Computed values

TaSiC<sub>2</sub> (P3m1, No. 156) was studied in PBEsol, where its mean atomic volume equals 12.1 A^3/atom.
GaBNSb (R3m, No. 160) was studied in vdW-DF-C09, where its theoretical band gap equals 0.00 eV.